Calculated properties

Q: What does r2SCAN+U give for CoLa2NiO6 [P21/c]?
A: The average partial charge on lanthanum by Bader partitioning is 2.16 e, the average partial charge on nickel by Bader partitioning is 1.37 e, the average partial charge on cobalt by Bader partitioning is 1.64 e and the average partial charge on oxygen by Bader partitioning is -1.22 e.

Task: estimate the r²SCAN result for Sc4Zr3O12 [P-1].
Answer: C11 265 GPa, C12 150 GPa, C13 154 GPa, C22 286 GPa, C23 146 GPa and C33 284 GPa

Q: What does r²SCAN give for GeS6Y3 [Cmc21]?
A: The V_zz(Ge) is 2.45 ×10²¹ V/m², the Ge-site field-gradient asymmetry parameter is 0.03, the size of the Ge NMR quadrupolar coupling C_Q is 11.6 MHz and the highest nuclear quadrupole resonance frequency of germanium is 1.93 MHz.

Q: What does r2SCAN+rVV10 give for C14H14O2S2 [P-1]?
A: The electron DOS mass m_de is 8.2 m_0, the N_c at 300 K is 5.9e+20 per cm³, the energy separation to the next conduction band is 0.84 eV, the hole mass is 3.6 m_0, the valence-band density-of-states effective mass is 4.1 m_0 and the effective valence band density of states (300 K) is 2.1e+20 per cm³.

Task: estimate the r²SCAN result for Fe2Pt3Au [P4/mmm].
Answer: site-projected magnetic moment of Fe 3.33 μB

Q: What does r2SCAN+rVV10 give for Sr3SnTe4 [P4/mmm]?
A: The V_zz(Sn) is 1.58 ×10²¹ V/m² and the Sn-site field-gradient asymmetry parameter is 0.00.

Q: What does r²SCAN give for 3R-AgO2Rh?
A: The effective mass of electrons in the (001) plane is 0.51 m_0 and the effective mass of electrons along the crystallographic c axis is 0.44 m_0.

Q: What does r2SCAN+rVV10 give for CoK5O2Te [P4/mmm]?
A: The atomic volume is 28.2 Å³/atom.

Q: What does r²SCAN give for Ba2Cu6O13Sr2Y2 [Fmm2]?
A: The modulus of rigidity is 51.8 GPa, the E is 135 GPa, the Poisson ratio is 0.30, the D_calc is 5.93 g cm⁻³, the bulk modulus is 108 GPa and the A_U is 1.2.

Q: What does HSE give for Cs2NaTbBr6 [Fm-3m] (remark: 4f levels left out)?
A: The calculated bandgap is 5.49 eV.

Q: What does r²SCAN give for Nb2SbZr [Cmcm]?
A: The Drude plasma frequency is 3.31 eV, the r.m.s. Fermi speed is 3.75 ×10⁵ m/s, the product of resistivity and mean free path is 18.7 ×10⁻¹⁶ Ω m², the smallest intraband plasma frequency is 1.80 eV, the largest principal value of ω_p is 3.92 eV and the resistivity–mean free path product along the best axis is 12.8 ×10⁻¹⁶ Ω m².

Task: estimate the r2SCAN+U result for CaCuCmO3Cl [P4/nmm].
Answer: ΔE_hull 10 meV/atom, D_calc 6.99 g cm⁻³, M_tot 0.00 μB per formula unit and formation energy with SOC -2.578 eV/atom

Q: What does r²SCAN give for Lu2Cu2In [P4/mbm]?
A: The size of the Cu NMR quadrupolar coupling C_Q is 19.3 MHz, the highest nuclear quadrupole resonance frequency of copper is 10.8 MHz, the V_zz(In) is 9.90 ×10²¹ V/m², the In-site field-gradient asymmetry parameter is 0.00, the size of the In NMR quadrupolar coupling C_Q is 185 MHz and the highest nuclear quadrupole resonance frequency of indium is 30.8 MHz.

Task: estimate the r²SCAN result for Bi2In9Mg [P4/mmm].
Answer: D(E_F) 0.44 per eV per atom

Q: What does r²SCAN give for Ca2PdScO6 [P21/c]?
A: The K/G is 2.18, the longitudinal wave velocity is 7.53 km s⁻¹, the transverse sound velocity is 4.02 km s⁻¹, the average sound velocity is 4.49 km s⁻¹, the T_Debye is 587 K and the glass limit of κ_lat is 1.7 W m⁻¹ K⁻¹.

Q: What does r²SCAN give for SrCa3 [C2/m]?
A: The C44 is 11.3 GPa, the C55 is 9.1 GPa, the C66 is 5.2 GPa, the C15 is 2.1 GPa, the C25 is 4.1 GPa and the C35 is -6.0 GPa.

Task: estimate the r²SCAN result for AlGeHf2 [P21/m].
Answer: C44 135 GPa, C55 62.3 GPa, C66 67.2 GPa, C15 -16.2 GPa, C25 11.7 GPa and C35 -14.7 GPa

Q: What does r²SCAN give for Au3Pt [R-3m] (remark: metallic, and in good metals electrons carry most of the heat)?
A: The K/G is 5.70, the longitudinal wave velocity is 3.40 km s⁻¹, the transverse sound velocity is 1.28 km s⁻¹, the average sound velocity is 1.45 km s⁻¹, the T_Debye is 169 K and the glass limit of κ_lat is 0.50 W m⁻¹ K⁻¹.

Task: estimate the r²SCAN result for Ba5Rh2 [C2/c].
Answer: number of 5p electrons per barium atom in filled states 6.0, E_F-referenced center of mass of the occupied Ba 5p partial DOS -14.02 eV, number of 4d electrons per rhodium atom in filled states 9.0 and E_F-referenced center of mass of the occupied Rh 4d partial DOS -1.60 eV

Task: estimate the r2SCAN+rVV10 result for C11H10AgN3O3 [P2/c].
Answer: first-neighbor distance r(C–H) 1.08 Å, first-neighbor distance r(O–N) 1.25 Å, first-neighbor distance r(C–N) 1.34 Å and first-neighbor distance r(Ag–N) 2.20 Å

Task: estimate the r²SCAN result for CaMoO6Sr2 [P21/c].
Answer: K/G 2.00, longitudinal wave velocity 6.55 km s⁻¹, transverse sound velocity 3.59 km s⁻¹, average sound velocity 4.00 km s⁻¹, T_Debye 497 K and glass limit of κ_lat 1.3 W m⁻¹ K⁻¹

Q: What does r²SCAN give for AuS5Y6 [C2/m]?
A: The ΔH_f is -2.05 eV/atom.

Q: What does r2SCAN+rVV10 give for BiLaSi [Cmcm]?
A: The V_zz(Bi) is 76.2 ×10²¹ V/m², the Bi-site field-gradient asymmetry parameter is 0.06, the size of the Bi NMR quadrupolar coupling C_Q is 778 MHz and the highest nuclear quadrupole resonance frequency of bismuth is 130 MHz.

Task: estimate the r2SCAN+rVV10 result for Cd2Na3Se6U [C2/m].
Answer: first-neighbor distance r(U–Se) 2.77 Å, first-neighbor distance r(Cd–Se) 2.83 Å and first-neighbor distance r(Na–Se) 2.95 Å

Task: estimate the r2SCAN+rVV10 shifted to the HSE06 gap result for BaBr6LaNa [P-31c].
Answer: refractive index n (λ → ∞) 1.73, ε_inf 3.01, RI at 589 nm 1.76, Δn(λ → ∞) 0.011, birefringence (λ = 589 nm) 0.012 and Abbe number V_d 34

Task: estimate the r2SCAN+rVV10 result for AgAuGa2Te4 [I-4].
Answer: ΔH_f -0.26 eV/atom

Task: estimate the r2SCAN+rVV10 result for La3Rb3Se8Zr [R-3m].
Answer: average Bader volume per Rb atom 29.0 Å^3, average Bader volume per La atom 22.4 Å^3, average Bader volume per Zr atom 14.0 Å^3 and average Bader volume per Se atom 40.1 Å^3

Q: What does r²SCAN give for monoclinic MoO6Y2?
A: The number of 4d electrons per yttrium atom in filled states is 1.1, the yttrium 4d band centre (filled states only, valence band top at zero) is -2.87 eV, the number of 4d electrons per molybdenum atom in filled states is 3.3, the molybdenum 4d band centre (filled states only, valence band top at zero) is -5.05 eV, the number of 2p electrons per oxygen atom in filled states is 4.8 and the oxygen 2p band centre (filled states only, valence band top at zero) is -2.70 eV.

Task: estimate the r2SCAN shifted to the HSE06 gap result for LiAc4RhO8 [Cmmm].
Answer: calculated absorption onset relative to the band gap 0.03 eV, absorption threshold for vertical transitions at α = 10 μm⁻¹ 2.70 eV, direct-transition absorption coefficient α(589 nm) 0.025 per μm and photovoltaic efficiency limit of a 0.5 μm film from direct optical transitions 11.2 %

Task: estimate the r²SCAN result for filled skutterudite P12Ru4Sr.
Answer: V_zz(Sr) 0.00 ×10²¹ V/m², V_zz(Ru) 8.47 ×10²¹ V/m², Ru-site field-gradient asymmetry parameter 0.00, size of the Ru NMR quadrupolar coupling C_Q 94.2 MHz, highest nuclear quadrupole resonance frequency of ruthenium 28.3 MHz and V_zz(P) -4.88 ×10²¹ V/m²

Q: What does r²SCAN give for HfO6Sr2Ta [Fm-3m]?
A: The imaginary part of the interband dielectric function at 0.5 eV is 0.29, the imaginary part of the interband dielectric function at 0.75 eV is 0.08, the imaginary part of the interband dielectric function at 1 eV is 0.02, the imaginary part of the interband dielectric function at 1.25 eV is 0.01, the imaginary part of the interband dielectric function at 1.5 eV is 0.01 and the imaginary part of the interband dielectric function at 2 eV is 0.59.

Task: estimate the r²SCAN result for Ca2LuO6Sb [R-3].
Answer: B_0 149 GPa